{"formula": "TaTe2H", "sg": "R3m, #160", "xc": "HSE06+D3(BJ)", "computed minimum vertical band gap [eV]": 2.304}
{"formula": "BeHg3Se2Te2", "sg": "Cmm2, #35", "xc": "r2SCAN meta-GGA", "computed minimum vertical band gap [eV]": 0.453}